Computed values

Task: estimate the transition-state theory on rev-vdW-DF2//r²SCAN+rVV10 result for the reaction Si2Cl6 → Si2Cl5* + Cl* at a full inhibitor layer of (dimethylamino)trimethylsilane (bound by SiMe3(NMe2) → SiC5H14N* + ½ H2; 2.0 per nm²) on bare W(110) (1.48 nm² cell, gas at 10 Pa) (remark: not checked against measurements; from a constrained structure, not a true saddle; other bonds change too; the inhibitors move aside, over an unknown barrier; the rate leaves out the wait in a deeper state, so may be far too fast; the top may be a constrained point on the way into the layer; with estimated vibrations).
Answer: log₁₀ of the net reaction rate per surface site (s⁻¹) at 250 °C, side reactions ignored -10.4, log₁₀ of the net reaction rate per surface site (s⁻¹) at 400 °C, side reactions ignored -8.3 and log₁₀ of the net reaction rate per surface site (s⁻¹) at 550 °C, side reactions ignored -6.9

Task: estimate the scalar-relativistic r²SCAN result for an isolated pair of neutral Br and Rh atoms (lowest electronic state found, classical scattering by the repulsive part of the potential, by centre-of-mass energy) (remark: not checked against measurements).
Answer: cross section for momentum transfer at an energy of 100 eV 4.50 Å², cross section for momentum transfer at an energy of 300 eV 2.95 Å², cross section for momentum transfer at an energy of 1000 eV 1.63 Å² and cross section for momentum transfer at an energy of 3000 eV 0.852 Å²

Task: estimate the r²SCAN + T-matrix and Boltzmann transport result for substitutional carbon on the aluminum site (C_Al) in sapphire (Al2O3) (neutral charge state, spin S = 1/2, off-site relaxation of carbon, concentration 1x10^20 cm^-3) (remark: this method missed its lab check; leaves out scattering by the defect's spin or reorientation).
Answer: κ_L (⊥ c, 300 K) 33.0 W/(m·K) and lattice thermal conductivity along the c axis at room temperature 33.7 W/(m·K)

Q: What does rev-vdW-DF2//r²SCAN+rVV10 give for the reaction ScI* + 2 F* → Sc vacancy + ScF2I(g) at a top Sc atom (originally bonded to 5 F) on five-coordinate site of ScF3(100) (surface area of 1.62 nm² per cell) (remark: not checked against measurements; the vacancy's form may be peculiar to r2SCAN+rVV10)?
A: The energy to desorb the etch product is 5.16 eV.

Q: What does DFT-HSE06 give for diffusion of interstitial gold in alpha-quartz SiO2 (path: the lowest for long-range travel along one line, charge -1) (remark: a rival form or path lies close; not checked against measurements)?
A: The migration volume (positive if pressure raises the barrier) is -4.6 Å³, the strain derivative of the migration barrier for biaxial strain in the (001) plane (tensile positive) is 29 meV/%, the lower limit over orientations of the slope of hopping barrier versus tensile strain, uniaxial loading along [100] is -4 meV/% and the maximum strain derivative of the migration barrier over orientations, uniaxial stress along [100] (tensile strain positive) is 24 meV/%.

Task: estimate the detailed balance with unit sticking on optB88-vdW//rev-vdW-DF2 result for CO2 on Si-terminated tetragonal WSi2(112) (remark: the same calculation in rev-vdW-DF2 missed its lab check on binding energies).
Answer: log10 k_des (s⁻¹) at 200 °C 6.7, log10 k_des (s⁻¹) at 300 °C 8.4 and log10 k_des (s⁻¹) at 400 °C 9.6

Q: What does ωB97M-V//ωB97X-D3(BJ) give for gaseous TaH4⁻ (triplet, anion of: tantalum tetrahydride) (remark: the singlet is spin-contaminated, so the true gap is probably about twice this)?
A: The singlet–triplet electronic energy gap (E_S − E_T) is 0.31 eV.

Task: estimate the DFT-HSE06 result for Mg2Tl in P-62m (r2SCAN-optimized geometry).
Answer: ρ₀λ product along a (constant mean free path approximation) 20.6 ×10⁻¹⁶ Ω m², ρ₀λ product along c (constant mean free path approximation) 11.2 ×10⁻¹⁶ Ω m² and product of bulk resistivity and electron mean free path ρ_0λ (constant λ, conductivity averaged over directions) 16.1 ×10⁻¹⁶ Ω m²

Q: What does HSE06+rVV10 on r²SCAN+rVV10 geometries give for 1T-ZrS2 monolayer, free-standing, with one top-side S point vacancy and one Fe atom (remark: the same calculation in r2SCAN+rVV10 missed its lab check)?
A: The adsorption energy at the most stable site, relative to the isolated atom (positive = bound) is 3.11 eV, the relative energy of the permeation transition state (reference: isolated atom) is -1.21 eV, the energy at the most stable site relative to an adatom on the pristine sheet is -0.06 eV and the transition-state energy for passing through the sheet, relative to an adatom on the pristine sheet is 1.84 eV.

Task: estimate the DFT-r2SCAN result for La on Al's site in a stack of amorphous Al2O3 between TiN(001) electrodes (8.5 Å from the electrode's outer plane at interface 1, in the amorphous Al2O3, at a site bonded to 4 O, 8.6×10¹³ per cm²) (remark: one site in one model; includes another atom's leaving its site; includes a wider rearrangement of the stack; not checked against measurements).
Answer: formation energy at the electrode's Fermi level (against double hcp La and fcc Al) -0.30 eV

Task: estimate the DFT-HSE06 result for polar orthorhombic (Pca21) HfO2 with 12.5% Ce on the cation sites, the dopants filling adjacent cation planes in turn, normal to the a axis (stress-free Hf28Ce4O64 cell, monodomain, 1 = long axis, 3 = polarization direction with fluorite as the nonpolar reference) (remark: not checked against measurements).
Answer: C44 94 GPa, C55 82 GPa and C66 121 GPa

Task: estimate the PBE0-D3(BJ) on r²SCAN+rVV10 geometries result for the reaction B-N + NH3 → B-NH2 + H-N of one molecule with one B-N bond in amorphous sp²-bonded BN (mean over 3 typical bonds) (remark: the same calculation in r2SCAN+rVV10 missed its lab check on reaction energies; the glass is a bond-switching model; at some sites the attacked bond doesn't fully break).
Answer: overall reaction energy from the free gas molecule and guest-free glass to the product (negative if downhill) -0.10 eV

Task: estimate the RPBE//r²SCAN+rVV10 result for the etch step F2(g) → F (on a further Si and a further Si) + F (on its neighbour Si), with the surface's Si-Si parted (the first reaction of F2 near the Si-Si back bond of (*Si)2(*SiH)SiF) on Si(100)-(2×1) slab fully H-capped at the dimers, one H per dimer atom (surface area of 1.18 nm² per cell) (remark: not checked against measurements).
Answer: reaction energy relative to the separated reactants -4.71 eV

Task: estimate the optB88-vdW//rev-vdW-DF2 result for O/Al3Ti(110) adlayer system with atomic O on the Al termination (in-plane cell area 1.4 nm²) (remark: not checked against measurements; lies above a mixture of thinner and denser layers in rev-vdW-DF2).
Answer: E_form per adsorbate (mean, 2.1 nm⁻², O2(g) reference) -4.46 eV, E_form per adsorbate (mean, 4.3 nm⁻², O2(g) reference) -4.34 eV and E_form per adsorbate (mean, 6.4 nm⁻², O2(g) reference) -4.32 eV

Task: estimate the PBE0-D3(BJ)//ωB97X-D3(BJ) result for the gas-phase dissociation (SiMe2OMe)2O → CH3OSi(CH3)2OSi(CH3)2OCH2 + H (parent molecule: 1,3-dimethoxytetramethyldisiloxane) (remark: not checked against measurements).
Answer: bond dissociation energy at 0 K 3.91 eV

Q: What does RPBE ΔSCF on r²SCAN+rVV10 geometries give for an O atom (bonded to C; O-C 1.18 Å) of intact adsorbed CoCp(CO)2 on pristine CoSi2(111) terminated by a complete Si–Co–Si triple layer (surface coverage 0.91 nm⁻²) (remark: its lab check passed, but had no case like this; partly dissociated, with a bond stretched by over 18%)?
A: The O 1s BE (vs. E_F, one-point calibration to experiment) is 531.14 eV.

Q: What does r²SCAN+rVV10 give for a C atom (bonded to 3 H and C) of intact adsorbed acetic acid on clean (001)-oriented C54 TiSi2 surface (surface coverage 0.64 nm⁻²) (remark: the thin slab distorts; the surface is metastable, as it has a lower form)?
A: The smallest bond length d(C–H) is 1.09 Å, the longest C-H bond distance is 1.10 Å, the length of the C–C bond is 1.50 Å and the perpendicular height above the outermost heavy atom of the adsorbate-free substrate is 3.0 Å.

Task: estimate the DFT-HSE06 result for the F_O defect in a-In-Zn-O (In/Zn = 1/2) (site: O, original first shell: 3 Zn at 1.92/1.99/2.06 Å + 1 In at 2.28 Å) (remark: a learned potential made the glass; not checked against measurements; one site in one model; includes a lasting rearrangement of the glass).
Answer: incorporation energy of ½F2 into the O vacancy (initial charge 0, final charge +1, Fermi energy at the CBM, negative if exothermic) -4.59 eV and incorporation energy of ½F2 into the O vacancy (initial charge +2, final charge +1, Fermi energy at the CBM, negative if exothermic) -4.18 eV

Task: estimate the r²SCAN ΔSCF result for a Ga atom (neighbours O at 1.82, 1.82, 1.84 and 1.85 Å; nearest metal In at 2.79 Å) in amorphous InGaZnO4 of low density (4.75 g/cm³) (defect-free, quenched sample 2) (remark: not checked against measurements; a learned potential made the glass).
Answer: Ga 2p BE shift vs. mean Ga BE of the defect-free film -0.52 eV

Q: What does DFT-PBEsol give for Sn on Mo's site at the 1/2⟨111⟩ edge dislocation in Mo in Im-3m (Burgers vector b = 1/2⟨111⟩, ξ = ⟨112⟩, glide on (110), linear defect density of 1 per 7.7 Å)?
A: The Sn nearest-neighbour distance at the dislocation core is 2.76 Å, the Löwdin charge on Sn at the dislocation core is -0.39 e, the separation between the most favourable binding site and the centre of the dislocation core is 1.8 Å and the ΔV/V (Voronoi) of its most favorable site in the clean core is 15.5 %.

Task: estimate the DFT-HSE06 result for the fluorine–hydrogen complex (F_O–H_i) in ordered Hf0.5Zr0.5O2 in Pc (chemically ordered alloy, most stable configuration at every charge state) (remark: not checked against measurements).
Answer: defect relaxation volume for q = 0 2.7 Å³, slope of the defect formation energy versus biaxial strain in the (001) plane (tensile positive) for charge state 0 -11 meV/% and dE_f/dε (uniaxial stress ∥ [100], tensile ε > 0, q = 0) 10 meV/%

Q: What does rev-vdW-DF2//r²SCAN+rVV10 give for the reaction CF3C2H4SH → C3H4F3S* + H* (by C-H scission) on bare Ru(0001) slab (A = 1.01 nm² per cell) (remark: not checked against measurements)?
A: The E(adsorbed products) − E(separated reactants), with the surface annealed is -1.93 eV.

Task: estimate the DFT-PBEsol result for In at the Σ3 (112)[1-10] symmetric tilt grain boundary in fcc Cu (one solute atom per 0.63 nm²) (remark: only its sign in r2SCAN was checked against measurements).
Answer: change in ideal work of separation per segregant atom, Rice-Wang thermodynamic model, segregant at its most favourable site on either fracture surface (negative if embrittling) -0.91 eV

Q: What does optB88-vdW on rev-vdW-DF2 geometries give for an ordered monolayer of the phosphonic acid C18H39O3P (R-PO(OH)2 → RPO3H* + H*, R = octadecyl, H* on a surface anion) on clean TiO2 anatase (101) (3.45 molecules/nm², 2 per cell) (remark: this kind of calculation missed its lab check; such changes were mostly too negative)?
A: The ΔWF upon coating (vacuum-level offset, band bending not included) is -1.32 eV.